Computed values

| formula | space group | system | theory | remark | result |
|---|---|---|---|---|---|
| trigonal Ni6BSi2 | P31m, No. 157 | neutral nickel vacancy (V_Ni) (12-fold site), calculated in a cell of 27 atoms | HSE06 | - | density of states within about 0.4 eV of the Fermi level 0.288 states/eV per atom |
| L21 GaNi2Ta(110) surface | - | 8.4 Å slab | r2SCAN | - | density of states within about 0.2 eV of the Fermi level 0.673 states/eV per atom |
| Pt2Ni3CuAl6 | Amm2 | neutral Al vacancy (next to 6 Al, 4 Ni and 4 Pt), 24-atom cell | HSE06 | - | density of states within about 0.4 eV of the Fermi level 0.272 states/eV per atom |
| Sc5Ru4Pt | P4/mmm | (101) surface, 12.5 Å film | PBEsol | - | density of states within about 0.2 eV of the Fermi level 0.761 states/eV per atom |
| MgSnP2O8 | C2/m | - | HSE06 | - | calculated widest gap near the Fermi level 5.064 eV; calculated gap between filled and empty levels 5.064 eV |
| hexagonal Al2SrP2 | P6_3/mmc, No. 194 | silicon at the aluminum position (Si_Al), site fraction 1/12 | r2SCAN | - | lattice constant a 3.889 Å; lattice constant c 17.19 Å; mean distance from the doped site to its 4 nearest neighbours 2.399 Å; change in volume per atom -1.154 % |
| AlTa3C2 MAX phase | - | magnesium at the aluminum position (Mg_Al), site fraction 1/8 | PBEsol | - | substitution energy 0.9 eV |
| eta-Sn4Au(010) surface | Ccce, No. 68 | 11.7 Å slab | r2SCAN | doubtful | density of states within about 0.2 eV of the Fermi level 0.449 states/eV per atom |
| rhombohedral Rh3Ca2P | R-3m, No. 166 | neutral rhodium vacancy (V_Rh), calculated in a cell of 24 atoms | r2SCAN | - | density of states within about 0.4 eV of the Fermi level 0.445 states/eV per atom |
| monoclinic AlInSe2(100) surface | C2/c, No. 15 | 12.0 Å slab | TASK | - | ionization energy 5.5 eV |
| cubic CrLaF6(001) surface | Fm-3m, No. 225 | 8.4 Å slab | PBEsol+U | - | surface energy 0.5 J/m2 |
| tetragonal Ru2MoTi3(101) surface | P4/mmm, No. 123 | 11.6 Å slab | BEEF-vdW | - | density of states within about 0.2 eV of the Fermi level 0.690 states/eV per atom |